DFT results

Compound; Space group; System; Functional; Calculated band-gap energy [eV]
AgCu2In5; Cm; -1.6% biaxial strain in the (001) plane; LDA; 0.00
Mn2NbZr2; Immm, orthorhombic; -; PBEsol+DMFT; 0.00
NiFe5Cr; R3m, rhombohedral; -; PBEsol+DMFT; 0.00
C8H20Cu2I2N4S4; P-1, triclinic; -0.75% biaxial strain in the (010) plane; rVV10; 1.92
VHfSeTe3; Pm, monoclinic; on the lattice of HfNbSeTe3; HSE06; 0.00
PdSrBr6; R-3, rhombohedral; -; DD-r²SCANH; 2.09
inverse spinel TiMg2O4; Imma, orthorhombic; +3% biaxial strain in the (010) plane; HSE06; 4.01
BiScBa2O6; Fm-3m, cubic; -; LDA; 1.62